First-principles data

monoclinic Pd₂AlSn intermetallic (P2₁/c), uniaxially strained by -2.4% along [001]
functional: HSE
remark: doubtful
energy relative to the unstrained structure: 3.571 meV/atom

tetragonal CrPt₇ intermetallic (I4/mmm), uniaxially strained by +3% along [001]
functional: SevenNet-l3i5 (machine-learned potential)
energy relative to the unstrained structure: 5.985 meV/atom
σ (uniaxial, tension positive): 4.251 GPa

LuGa2Al2 (I4/mmm), +2% biaxial strain in the (001) plane
functional: r2SCAN-L
remark: doubtful
energy relative to the unstrained structure: 5.507 meV/atom

orthorhombic Nb₃B₄ (niobium boride) (Immm), under biaxial strain of +2% in the (100) plane
functional: HSE
energy relative to the unstrained structure: 16.14 meV/atom
half-trace of the in-plane stress tensor (compression negative): 11.90 GPa

trigonal Se1 Sn3 Te2 (P3̄m1), uniaxial strain ∥ [0001]: +1%, transverse dimensions constant
functional: r²SCAN
energy relative to the unstrained structure: 0.659 meV/atom
σ (uniaxial, tension positive): 0.707 GPa

tetragonal Pt₆AgAu intermetallic (P4/mmm), ε_biax = +3% in the (001) plane, all other strains zero
functional: r2SCAN-L
remark: doubtful
energy relative to the unstrained structure: 34.96 meV/atom

monoclinic ZnV₂Se₄ (zinc vanadium selenide) (C2/m), under biaxial strain of +0.5% in the (001) plane
functional: PET-OMAD-S (machine-learned potential)
energy relative to the unstrained structure: 0.379 meV/atom
half-trace of the in-plane stress tensor (compression negative): 0.696 GPa

tetragonal Ta₈W intermetallic (I4/mmm), +5.4% shear deformation between [100] and [001]
functional: EAM (force field)
energy relative to the unstrained structure: 14.53 meV/atom
shear stress component: 4.864 GPa